Computed values

r²SCAN+rVV10 gives C5H16N2O11S2U (P-1) an energy separation ΔE to the next valence band of 0.01 eV. DFT-r2SCAN predicts that BiNa3O3 (I-43m) has an energy separation ΔE to the next valence band of 0.00 eV. r²SCAN+rVV10 gives C4H8O2 (P-1) an energy separation ΔE to the next valence band of 0.01 eV. r²SCAN+rVV10 predicts that C2H3N3O5SZn2 (Pnma) has an energy separation ΔE to the next valence band of 0.00 eV. r²SCAN+rVV10 predicts that CuCsCl2 (R-3m) has an energy separation ΔE to the next valence band of 0.00 eV. r²SCAN+rVV10 predicts that Ca3K2Cl8 (C2/m) has an energy separation ΔE to the next valence band of 0.00 eV. r²SCAN+rVV10 predicts that C18H30N12NiO8S6 (P-1) has an energy separation ΔE to the next valence band of 0.01 eV. DFT-r2SCAN predicts that Y2CN3Cl (Cmmm) has an energy separation ΔE to the next valence band of 0.45 eV. DFT-r2SCAN predicts that VNbPbO6 (P3) has an energy separation ΔE to the next valence band of 1.28 eV. DFT-r2SCAN predicts that BeYTlF6 (P21/m) has an energy separation ΔE to the next valence band of 0.00 eV. r²SCAN+rVV10 gives α-MgCl2 (R-3m) an energy separation ΔE to the next valence band of 0.20 eV. r²SCAN+rVV10 predicts that K2AgI3 (Pnma) has an energy separation ΔE to the next valence band of 0.00 eV. DFT-r2SCAN predicts that Mg3PN (P21/m) has an energy separation ΔE to the next valence band of 0.00 eV. r²SCAN+rVV10 gives PdK4As2S8 (P-1) an energy separation ΔE to the next valence band of 0.04 eV. DFT-r2SCAN predicts that Na2[B(OH)4]Cl (P4/nmm) has an energy separation ΔE to the next valence band of 0.16 eV. DFT-r2SCAN gives YDyN2 (P4/mmm) an energy separation ΔE to the next valence band of 0.00 eV.